formula; space group; functional; remark; surface energy [J/m^2]
(110) AuBiCeSrO6 surface; Pm, monoclinic; r²SCAN; -; 0.58
(021) GeTcO4 surface; Pmn21, orthorhombic; r²SCAN; perhaps lowered by a distortion; 1.38